Simulation summary

Formula, Space group, Method, Result
rhombohedral RuK₂Te₃O₁₂, #166, DFT-r2SCAN, density-of-states mass of conduction electrons 7.8 m_0; conduction-band effective DOS at 300 K 5.4e+20 per cm³; gap to the next-higher conduction band in the same spin channel 0.00 eV; effective hole mass 8.0 m_0; DOS effective mass m*_DOS (holes) 10 m_0; effective density of states in the valence band at 300 K 8.3e+20 per cm³
monoclinic SnEuF₇, #4, DFT-r2SCAN, density-of-states mass of conduction electrons 16 m_0; conduction-band effective DOS at 300 K 1.7e+21 per cm³; gap to the next-higher conduction band in the same spin channel 0.00 eV; exchange splitting between the conduction band minima of the two spin channels 3.74 eV; DOS effective mass m*_DOS (holes) 17 m_0; effective density of states in the valence band at 300 K 1.8e+21 per cm³
Rb2Sc2In2O7, P-31m, DFT-r2SCAN, density-of-states mass of conduction electrons 0.49 m_0; conduction-band effective DOS at 300 K 8.6e+18 per cm³; energy separation to the next conduction band 2.13 eV; effective hole mass 2.6 m_0; DOS effective mass m*_DOS (holes) 6.9 m_0; effective density of states in the valence band at 300 K 4.6e+20 per cm³
monoclinic UGa₂SrBr₈, #10, r²SCAN+U, density-of-states mass of conduction electrons 9.4 m_0; conduction-band effective DOS at 300 K 7.3e+20 per cm³; gap to the next-higher conduction band in the same spin channel 0.12 eV; exchange splitting between the conduction band minima of the two spin channels 0.98 eV; effective hole mass 2.9 m_0; DOS effective mass m*_DOS (holes) 3.1 m_0
monoclinic Pu₂AgTl₃Se₆, #12, r²SCAN+rVV10, density-of-states mass of conduction electrons 9.0 m_0; conduction-band effective DOS at 300 K 6.8e+20 per cm³; gap to the next-higher conduction band in the same spin channel 0.00 eV; effective hole mass 2.5 m_0; DOS effective mass m*_DOS (holes) 5.5 m_0; effective density of states in the valence band at 300 K 3.3e+20 per cm³
orthorhombic C₂H₃ClCuN, #62, r²SCAN+rVV10, density-of-states mass of conduction electrons 3.0 m_0; conduction-band effective DOS at 300 K 1.3e+20 per cm³; energy separation to the next conduction band 0.00 eV; effective hole mass 6.0 m_0; DOS effective mass m*_DOS (holes) 12 m_0; effective density of states in the valence band at 300 K 1.1e+21 per cm³
trigonal RhTl₃Na₂F₉, #164, DFT-r2SCAN, density-of-states mass of conduction electrons 9.1 m_0; conduction-band effective DOS at 300 K 6.9e+20 per cm³; gap to the next-higher conduction band in the same spin channel 2.31 eV; effective hole mass 3.5 m_0; DOS effective mass m*_DOS (holes) 5.4 m_0; effective density of states in the valence band at 300 K 3.2e+20 per cm³
triclinic C₁₃H₁₀BrN₅O₈, #1, r²SCAN+rVV10, density-of-states mass of conduction electrons 5.5 m_0; conduction-band effective DOS at 300 K 3.2e+20 per cm³; energy separation to the next conduction band 0.27 eV; effective hole mass 4.2 m_0; DOS effective mass m*_DOS (holes) 5.8 m_0; effective density of states in the valence band at 300 K 3.5e+20 per cm³
triclinic C₁₀H₉F₂N₃O, #2, r²SCAN+rVV10, density-of-states mass of conduction electrons 5.7 m_0; conduction-band effective DOS at 300 K 3.4e+20 per cm³; energy separation to the next conduction band 0.01 eV; effective hole mass 19 m_0; DOS effective mass m*_DOS (holes) 12 m_0; effective density of states in the valence band at 300 K 9.8e+20 per cm³
monoclinic UY₂Rb₂Se₆, #12, r²SCAN+rVV10, density-of-states mass of conduction electrons 7.6 m_0; conduction-band effective DOS at 300 K 5.2e+20 per cm³; gap to the next-higher conduction band in the same spin channel 0.03 eV; effective hole mass 9.5 m_0; DOS effective mass m*_DOS (holes) 8.6 m_0; effective density of states in the valence band at 300 K 6.3e+20 per cm³
monoclinic C₁₀H₁₄O₃, #4, r²SCAN+rVV10, density-of-states mass of conduction electrons 9.2 m_0; conduction-band effective DOS at 300 K 7e+20 per cm³; energy separation to the next conduction band 0.07 eV; effective hole mass 15 m_0; DOS effective mass m*_DOS (holes) 9.1 m_0; effective density of states in the valence band at 300 K 6.9e+20 per cm³
tetragonal UTl₄Se₅, #87, r²SCAN+rVV10, density-of-states mass of conduction electrons 36 m_0; conduction-band effective DOS at 300 K 5.3e+21 per cm³; energy separation to the next conduction band 0.05 eV; effective hole mass 0.84 m_0; DOS effective mass m*_DOS (holes) 4.3 m_0; effective density of states in the valence band at 300 K 2.3e+20 per cm³
BaEr4Si5O17, P21/m, DFT-r2SCAN, density-of-states mass of conduction electrons 0.47 m_0; conduction-band effective DOS at 300 K 8.1e+18 per cm³; energy separation to the next conduction band 0.25 eV; effective hole mass 15 m_0; DOS effective mass m*_DOS (holes) 13 m_0; effective density of states in the valence band at 300 K 1.2e+21 per cm³
Tb2NpN4, Pbam, DFT-r2SCAN, density-of-states mass of conduction electrons 2.8 m_0; conduction-band effective DOS at 300 K 1.2e+20 per cm³; gap to the next-higher conduction band in the same spin channel 0.00 eV; effective hole mass 7.0 m_0; DOS effective mass m*_DOS (holes) 7.9 m_0; effective density of states in the valence band at 300 K 5.5e+20 per cm³
orthorhombic NaKCs₂S₂, #72, r²SCAN+rVV10, density-of-states mass of conduction electrons 0.49 m_0; conduction-band effective DOS at 300 K 8.7e+18 per cm³; energy separation to the next conduction band 0.00 eV; effective hole mass 3.5 m_0; DOS effective mass m*_DOS (holes) 8.6 m_0; effective density of states in the valence band at 300 K 6.3e+20 per cm³
ZnInGaTe2S2, C2, r²SCAN+rVV10, density-of-states mass of conduction electrons 0.33 m_0; conduction-band effective DOS at 300 K 4.7e+18 per cm³; energy separation to the next conduction band 1.17 eV; effective hole mass 0.39 m_0; DOS effective mass m*_DOS (holes) 0.88 m_0; effective density of states in the valence band at 300 K 2.1e+19 per cm³